First-principles data

With B3LYP, we obtain for triclinic ZnMoO4 a lattice parameter a of 7.058 angstrom, a cell parameter along the b axis of 8.512 angstrom, a unit-cell edge length c of 10.043 angstrom, a lattice angle α of 99.52 °, a lattice angle β of 106.03 ° and an angle between the a and b axes of 102.28 °.
With HSE06+D3, we obtain for La2Ti2O7 (P21) an E_form of -3.55 eV/atom.